{"compound": "hexagonal MoSSe", "space_group": "P-6m2, #187", "system": "Sb atom occupying a Se lattice site, under +2% of biaxial strain in the (0001) plane, 1 in 8", "method": "revPBE", "remark": "doubtful: the moment doesn't fit the electron count, so bands are partly filled on this k-mesh", "net magnetic moment of the simulation cell (spin only) [μ_B]": 0.754, "maximum spin magnetic moment on a single atom [μ_B]": 0.131}
{"compound": "Sn5SiGe6", "space_group": "P31m", "method": "LDA", "cell volume per atom [Å³/atom]": 26.8}
{"compound": "(110) tetragonal tungsten digermanide surface", "space_group": "I4/mmm, #139", "system": "7.0 Å film", "method": "PET-OMAD-S (machine-learned potential)", "surface energy γ [J/m²]": 1.70}
{"compound": "trigonal Co-Ag compound Co2Ag", "space_group": "P-3m1, #164", "system": "Au atom occupying a Co lattice site, 25% Au", "method": "r²SCAN", "DOS within ~0.4 eV of EF [states/eV per atom]": 0.736, "spin polarization near EF [%]": -65.77, "net magnetic moment of the simulation cell (spin only) [μ_B]": 5.755, "maximum spin magnetic moment on a single atom [μ_B]": 2.137}
{"compound": "orthorhombic BAlN2", "space_group": "Pmn21, #31", "method": "GGA-PBEsol", "mean clamped-ion dielectric constant": 4.845, "directionally averaged long-wavelength refractive index": 2.201}
{"compound": "(010) monoclinic niobium selenide Nb2Se3 surface", "space_group": "P21/m, #11", "system": "3.4 Å film", "method": "r²SCAN", "CBM depth below vacuum [eV]": 4.66}
{"compound": "tetragonal WSi2", "space_group": "I4/mmm", "system": "(001) surface, 7.9 Å film", "observed": "WSi2 (I4/mmm): work function = 4.7 eV (approximate mid-value of reported values)", "method": "GGA-PBE", "work function [eV]": 4.53}
{"compound": "trigonal titanium tantalum aluminum carbide Ti3Ta3Al2C4", "space_group": "P-3m1, #164", "system": "neutral Ti self-interstitial, 48-atom cell", "method": "GGA-PBE", "DOS within ~0.4 eV of EF [states/eV per atom]": 0.356}